1. GeS [P6$_3$mc]: PBE E$_f$ -0.11 eV per atom [experimental value: GeS (Pnma): formation enthalpy -69 kJ/mol (298 K)]
2. In$_6$As$_5$Sb [P3m1], (11-20) in-plane biaxial strain of -4.5%: PET-OMat-S (machine-learned potential) atomic volume 29.1 Å3/atom
3. HfZrSe$_2$Te$_2$ [Pm], uniaxial strain ∥ [010]: +2%: PBE+D3(BJ) computed energy band gap 0.00 eV
4. NaZnP [P4/nmm], -3% uniaxial strain along [001]: PBEsol E$_{strained}$ − E$_{unstrained}$ 4.295 meV atom⁻¹, applied uniaxial stress (σ > 0 for tension) -2.382 GPa
5. Fe$_2$N$_3$ [P-3m1]: PBE electronic DOS in a window of about ±0.2 eV centered on the Fermi energy 0.406 states/eV per atom, degree of spin polarisation around E$_F$ 37.95 %, largest local magnetic moment (spin contribution) 2.138 Bohr magnetons
6. Na$_2$TaNbO$_6$ [P4/mmm]: SevenNet-0 (machine-learned potential) atomic volume 12.8 Å3/atom
7. Mn$_3$Fe$_8$Co [R32]: PBEsol computed energy band gap 0.00 eV
8. Hf$_2$ZrTiO$_8$ [Pmm2]: HSEsol computed direct band gap 3.833 eV
9. In$_3$GaSe$_4$, isolated sheet, uniaxially strained in-plane by +1.2%, normal to a shortest lattice vector: PBE length of lattice vector a 3.989 angstrom, b-axis lattice constant 7.027 angstrom, average nearest-neighbor distance 2.612 angstrom, thickness t measured between outermost atomic centres 5.336 angstrom, min. Se–1NN distance 2.520 angstrom, maximum first-shell Se–neighbour separation r$_{max}$ 2.712 angstrom
10. BiRuO$_3$ [R3m]: PBEsol E$_f$ -0.89 eV per atom
11. hexagonal Ni$_2$Si, pressure: 10 GPa: LDA+SOC electronic DOS in a window of about ±0.2 eV centered on the Fermi energy 0.544 states/eV per atom
12. Ta$_2$InC [P6$_3$/mmc]: WC E$_f$ -0.47 eV per atom